Crystal; Space group; System; Theory; Softest optical mode frequency at q = 0 (negative if unstable) [cm⁻¹]
α-quartz silica; -; [11̄00] axis strained by +3%, remaining dimensions unchanged; non-SCC DFTB (tight binding); 98.60
orthorhombic calcium orthostannate (Ca₂SnO₄); No. 55; -; rigid-ion Morse (force field); 93.32
WO3; Pm-3m; -; PET-MAD-S 1.6 (machine-learned potential); -251.2
MgZn3S2Se2; P3m1; -; PET-OMAD-S (machine-learned potential); 43.32
cubic magnesium plumbide (Mg₂Pb); No. 225; uniaxial [110] strain of -2%; PBEsol; 170.9
trigonal HgMg₂SeTe₂; No. 156; +2.4% equibiaxial strain in (0001); PET-OMAD-S+D3(BJ) (machine-learned potential); 21.43
rhombohedral cadmium zinc telluride CdZnTe₂; No. 160; -2.4% equibiaxial strain in (0001); PET-OMat-S (machine-learned potential); 33.59
rhombohedral gadolinium gallium aluminum oxide Gd₂GaAlO₆; No. 148; -; MACE-MPA-0 (machine-learned potential); 17.84